Crystal, Symmetry, Functional, Formation energy [eV/atom]
LaCrRuP2, I-4m2, r²SCAN, -1.05
BaBiAlSe4, P21/m, r²SCAN+rVV10, -1.20
KCa7Si3O12F3, P31c, r²SCAN, -3.40
Zr3Rh4Ge2Si2, Immm, r²SCAN, -1.04
AuHfF6, I4/mmm, r²SCAN, -2.78
RbCu2Sc3Te6, C2/m, r²SCAN+rVV10, -1.13
CaPt2Al, Pmmn, r²SCAN, -1.00
Pd3S, I-4, r²SCAN, -0.17
SnBi3, Pmmn, r²SCAN+rVV10, 0.06
Ba10CuZn4W5O30, C2/m, r²SCAN, -2.66
Hf3Ni2Rh, Cmmm, r²SCAN, -0.56
Y10RuAl3, P63/mmc, r²SCAN, -0.31
Sr2Mn2Cu15, R-3m, r²SCAN, -0.02
Sc8C3OS3, R-3m, r²SCAN, -1.67
Mg3In2Bi, P4/mmm, r²SCAN, -0.10
CaYPd2Ga2, P-3m1, r²SCAN, -0.82
NaAmBO3, C2/m, r²SCAN, -2.58
Sr2Ca4Bi3F2, I4/mmm, r²SCAN+rVV10, -1.87
Ca2Cu6Sb5, I4/mmm, r²SCAN, -0.26
Tl4Ce3MnSe8, R-3m, r²SCAN+rVV10, -1.33
TaNbSn4, I4/mcm, r²SCAN, 0.02
Ti3WAl, C2/m, r²SCAN, -0.19
Ti6Sn2N, Fm-3m, r²SCAN, -0.71
Mn2Ni, Pnma, r²SCAN, -0.15
CaCdO2, P4/mmm, r²SCAN, -2.25
Ca4AgZn, P4/mmm, r²SCAN, -0.18
La5NiZn4, P4/mmm, r²SCAN, -0.29
SrPt2In5, Immm, r²SCAN, -0.63
La2Au, C2/m, r²SCAN, -0.59
TlV2TeO8, C2/m, r²SCAN, -1.85
MnPdAs, Pnma, r²SCAN, -0.43
Li4PbSnO6, C2, r²SCAN, -1.81